Simulation summary

r2SCAN predicts that hcp Ru (10-11)[1-210] symmetric tilt grain boundary containing Nb (ground-state solute position, one solute per 0.66 nm² of boundary) has a d_min(Nb-Ru) at the Nb solute of 2.64 angstrom, a Nb solute charge from Bader analysis of 1.33 e and a Voronoi cell volume of the Nb solute of 14.6 Å³.